Simulation summary

Compound; Symmetry; Case; Theory; Remark; Result
Sr₃Fe₂CoZn₃As₆; Pmmn; -; r2SCAN; -; "maximum local magnetic moment 2.90 μ_B; J_s 0.00 T"
Al₂V₃O₆; C2/m; -; r2SCAN+U; the magnetic order is undecided; net spin moment 0.00 μ_B/atom
TaCrRu₂; Fm3̄m; -; r2SCAN; -; compression modulus 244 GPa
YMnCo2B2; P6/mmm; -; r2SCAN; -; heat of formation -0.35 eV per atom
(102) NdMn₂SnSi surface; I4mm; -; r2SCAN; -; surface energy σ 1.14 J/m²
GeMoO5; P21/c; -; r2SCAN+rVV10; -; cell volume per atom 10.7 Å^3/atom
K₂Cu₄Fe₂S₅; Cmmm; -; r2SCAN; -; "mass per unit volume 4.26 g/cm3; formation energy with respect to competing phases 75 meV per atom; crystal binding energy relative to isolated atoms 3.83 eV per atom; total density of states (TDOS) at E_F 0.30 per eV per atom"
YCrNbO7; P21/c; -; r2SCAN+rVV10; -; "mass per unit volume 4.20 g/cm3; formation energy with respect to competing phases 90 meV per atom; crystal binding energy relative to isolated atoms 6.20 eV per atom"
CoP2; Pnnm; -; r2SCAN+rVV10; -; cell volume per atom 12.9 Å^3/atom
FeNi₂Ge₂As; Pnma; -; r2SCAN; -; heat of formation -0.18 eV per atom
Nb₂Fe; I4/mmm; j: 0.2, double counting: fixed, bands: r2scan, kelvin: 600; r2SCAN+DMFT at 600 K with J = 0.2 eV and a fixed double counting, paramagnetic; -; "DMFT-calculated electronic gap of the paramagnet 0.0 eV; mass renormalisation factor within DMFT 1.34; DMFT Sommerfeld coefficient per mole of formula units 15.4 mJ/(mol K²); maximum persistent local moment μ_loc (one Cartesian component, paramagnetic DMFT) 0.28 μ_B; maximum root-mean-square z component of the instantaneous local moment in DMFT 1.65 μ_B"
Gd2SiO5; P21/c; -; r2SCAN; -; cell volume per atom 12.9 Å^3/atom
Nb₇O₁₇; C2/c; -; r2SCAN; -; cell volume per atom 12.1 Å^3/atom
Zr₂CuSi; Pnma; NSP calculation; r2SCAN; -; "mass per unit volume 6.50 g/cm3; crystal binding energy relative to isolated atoms 5.60 eV per atom; total density of states (TDOS) at E_F 0.654 per eV per atom"
MnCoGa; I4̄m2; -; r2SCAN; -; "modulus of elasticity in shear 39 GPa; Young's modulus 105 GPa"
Pt2MoO7; P21/c; -; r2SCAN; -; cell volume per atom 11.0 Å^3/atom
NbTeF2; P-1; -; r2SCAN+rVV10; -; heat of formation -2.14 eV per atom
AlV₂O₄; I4̄m2; -; HSE06; -; average altermagnetic spin splitting (HSE06) 0.146 eV
Rb3CdO2(NO3); C2/c; -; HSE06; -; "calculated direct band gap 2.59 eV; calculated energy gap including spin-orbit interaction 2.57 eV"
KLi₂BaNb₂As₄; P4̄m2; -; r2SCAN; -; cell volume per atom 24.4 Å^3/atom
MoSbS₄; P1; -; r2SCAN+rVV10; -; calculated direct band gap 0.34 eV
SrMnWO6; P-1; -; r2SCAN+U; the magnetic order is undecided; net spin moment 0.33 μ_B/atom
Sr₅GeAs₂; Pnma; -; HSE06; -; cell volume per atom 33.1 Å^3/atom
V₂SiO₆; P4₂/mnm; -; r2SCAN+U; -; "mass per unit volume 4.59 g/cm3; formation energy with respect to competing phases 61 meV per atom"